First-principles data

When half-Heusler ZrPdSn is calculated with HSE, the theoretical least direct gap is 1.46 eV.